DFT results

Task: estimate the HSE06 result for AlIn2N5Y2 (R-3m, no. 166) (shear strain of +3% between the [0001] and [11-20] directions).
Answer: theoretical bandgap 2.42 eV

Task: estimate the GFN1-xTB (tight binding) result for CGeSi2 (I-42d, no. 122).
Answer: cell volume per atom 16.1 A^3/atom

Q: What does PBEsol give for NiTi3 (P4/mmm, no. 123) (keeping the Zr3Ni lattice)?
A: The DOS near E_F (about ±0.2 eV) is 1.690 states/eV per atom, the mean Fermi velocity ⟨v_F⟩ is 1.685 10⁵ m/s, the Drude ħω_p (rms average over x, y and z) is 2.849 eV, the basal-plane Drude plasma energy ħω_p is 2.966 eV, the unscreened plasma frequency along c is 2.602 eV and the ρ × λ (directional average) is 12.52 10⁻¹⁶ Ω m².

Task: estimate the PBEsol result for LiMnO2 (P2/c, no. 13).
Answer: theoretical bandgap 1.12 eV

Q: What does r2SCAN give for AlCuN2Ti4 (P-6m2, no. 187)?
A: The electron-phonon resistivity at 300 K is 47.4 μΩ cm.

Q: What does r2SCAN give for ordered In0.5Ga0.5As0.5P0.5 (P-4m2, no. 115) (+0.75% [001] uniaxial strain)?
A: The E(ε) − E(0) is 0.318 meV atom⁻¹ and the uniaxial stress (+ tensile, − compressive) is 0.566 GPa.

Q: What does PET-OMAD-S+D3(BJ) (machine-learned potential) give for AlGaMgS2SeTe (P1, no. 1)?
A: The modulus of rigidity (Hill average) is 19.15 GPa, the Hill-averaged Young's modulus is 49.36 GPa, the highest phonon frequency at q = 0 for the cell used in the calculation is 429.5 cm-1, the mixing enthalpy with respect to P1 MgGaAlSe3Te and P1 MgGaAlS3Te is 0.528 meV atom⁻¹, the VRH Poisson's ratio is 0.289 and the aggregate compressional wave velocity V_P is 4.057 km s⁻¹.

Task: estimate the PET-MAD-S 1.6 (machine-learned potential) result for ClF2K3 (P-3m1, no. 164).
Answer: C44 21.07 GPa, VRH Poisson's ratio 0.286, aggregate compressional wave velocity V_P 4.413 km s⁻¹, transverse elastic wave velocity in the polycrystal 2.414 km s⁻¹ and Debye characteristic temperature from elastic data 284.5 K